## tetragonal LaPd₅P (P4/mmm, no. 123)
BEEF-vdW results
density of states within about 0.2 eV of the Fermi level: 0.444 states/eV per atom

## trigonal BaInAlGe₂ (P3m1, no. 156)
r2SCAN-L results
formation energy: -0.40 eV per atom

## tetragonal NbAl₂Mn₃ (P4/mmm, no. 123)
DFT-HSE06 results
bulk modulus: 89 GPa

## rhombohedral Ag₂PbSnCl₆ (R3, no. 146)
DFT-PBEsol results
static dielectric constant: 20.8

## AgInGa4Te3SSe4 (Cm)
DFT-r2SCAN results
volume: 27.8 Å³ per atom

## TaSe2H (R3m)
LDA+SOC results
calculated band gap: 1.35 eV

## monoclinic ordered BiSbSe₀.₅Te₂.₅ (C2/m, no. 12)
GW (G0W0 from HSE06) results
calculated band gap: 0.43 eV

## monoclinic ordered SrBr₀.₇₅Cl₁.₂₅ (Pm, no. 6), +1.8% [100]/[010] shear strain
DFT-HSE06 results
calculated band gap: 6.17 eV

## orthorhombic V₃Al (Cmmm, no. 65)
MS2 results
density of states within about 0.2 eV of the Fermi level: 1.200 states/eV per atom
mean Fermi velocity: 2.688 10⁵ m/s

## tetragonal ZrIn₂Si (I4/mmm, no. 139)
DFT-HSE06 results
density of states within about 0.2 eV of the Fermi level: 0.426 states/eV per atom
mean Fermi velocity: 5.944 10⁵ m/s
shear modulus (Hill average): 45.09 GPa
Young's modulus (Hill average): 117.1 GPa
elastic constant C11: 166.6 GPa
elastic constant C12: 102.8 GPa

## RbSbTe2 (R3m)
DFT-r2SCAN results
volume: 37.8 Å³ per atom

## monoclinic ordered PbS₀.₇₅Se₀.₂₅ (C2/m, no. 12)
B3PW91 results
calculated band gap: 1.07 eV